Simulation summary

Experiment gives CaSiO3 (wollastonite, P-1) a longitudinal speed of sound of 7.48 km/s, a transverse speed of sound of 4.26 km/s and a Debye temperature of 594 K (from elastic constants). PBE predicts that cubic CaSiO$_{3}$ perovskite (space group Pm$\bar{3}$m) has a ν$_{VRH}$ of 0.218, a polycrystalline longitudinal sound velocity of 10.05 km/s, a transverse wave speed c$_{T}$ in a polycrystalline solid of 6.037 km/s and a Debye temperature Θ$_{D}$ from the average sound velocity of 942.0 K.
In the lab, Pb0.5Sr0.5TiO3 (alloy) shows an optical gap of 3.55 eV (film). rSCAN predicts that O6 Pb1 Sr1 Ti2 (space group P4/mmm) has a calculated energy band gap of 2.27 eV.
LDA gives Al3 As1 P2 (space group Cm) (remark: doubtful) a CBM effective mass of 0.31 m_0.
SevenNet-l3i5 (machine-learned potential) predicts that Cl6 Pt1 Rb2 Zn1 (space group P$\bar{3}$m1) has a V/N of 26.9 Å³ per atom.
PBEsol gives As2 K1 Mn1 Ru1 (space group I$\bar{4}$m2) a V/N of 20.4 Å³ per atom.
r²SCAN gives Br1 Mn2 P1 (space group P3m1) (lattice parameters set to Mn$_{2}$PI values) (remark: doubtful: the gap is so narrow that the bands may be crossed or inverted) a calculated direct band gap of 0.118 eV.
PBE gives La4 Mg1 O1 S6 (space group P6$_{3}$mc) a V/N of 22.5 Å³ per atom.
PBE+D3(BJ) predicts that Au1 Cu1 Na4 P2 (space group C2/m) ((100) in-plane biaxial strain of +3%) has a calculated direct band gap of 0.436 eV.
PET-OMat-S (machine-learned potential) gives Ag7 Ni1 (space group Cmmm) a G$_{VRH}$ of 24.78 GPa and a Young's modulus E in the Hill approximation of 68.58 GPa.
PET-OMat-S (machine-learned potential) predicts that WMo2 (space group Fmmm) has an E$_{f}$ of 0.00 eV/atom.
r²SCAN0 predicts that Ge1 N2 O1 Si1 (space group P2$_{1}$) has a calculated direct band gap of 6.289 eV.
PBEsol gives Ti2V2Mn2FeCo (space group P4mm) (+2% uniaxial strain along [001], other dimensions held) a net magnetization of 0.09 Bohr magnetons per atom.